Within transition-state theory on r2SCAN on r2SCAN+rVV10 geometries, one H2O molecule in amorphous SiO2 of ordinary density, built by bond switching (remark: not checked against measurements; the glass is a bond-switching model; uncertain by an order of magnitude or more; a real film may be far more permeable; in some cells a lower path may be missing) is found to have a 5-cell median of log₁₀ permeability at 200 °C in the dilute limit, with permeability in mol·m/(m²·s·Pa) of -19.2, a 5-cell median of log₁₀ permeability at 400 °C in the dilute limit, with permeability in mol·m/(m²·s·Pa) of -18.1 and a 5-cell median of log₁₀ permeability at 900 °C in the dilute limit, with permeability in mol·m/(m²·s·Pa) of -16.7.